DFT results

r²SCAN, from the optical spectrum predicts that monoclinic Cu3Ge18O32 in Pm (wavelength: 555, thickness: 200) has an intraband plasma frequency of 2.00 eV.
r²SCAN+rVV10, from the optical spectrum gives δ1-molybdenum mononitride an intraband plasma frequency of 7.85 eV.